Calculated properties

* clean monoclinic HfO2(001), ordered monolayer of the carboxylic acid C7H5F9O2 (R-COOH → RCOO* + H*, R = 1H,1H,2H,2H-perfluorohexyl, H* on a surface anion), 1.9 molecules per nm², 1 per cell: rev-vdW-DF2 (remark: this kind of calculation missed its lab check; such tilts were far too large; includes a rearrangement of the surface) chain tilt with respect to the substrate normal 73 °